| crystal | space group | method | elastic stiffness constant C11 [GPa] | elastic stiffness constant C12 [GPa] | elastic stiffness constant C13 [GPa] | elastic stiffness constant C22 [GPa] | elastic stiffness constant C23 [GPa] | elastic stiffness constant C33 [GPa] |
|---|---|---|---|---|---|---|---|---|
| Sn2IF3 | C2221 | r2SCAN | 20.4 | 6.6 | 8.8 | 18.1 | 12.8 | 31.4 |